DFT results

At the GGA-PBEsol level, yttrium on a lattice site (YFe) in bcc Fe shows a solute local moment of -0.1 Bohr magnetons and a ΔM_tot (defective minus pristine cell) of -3.4 Bohr magnetons.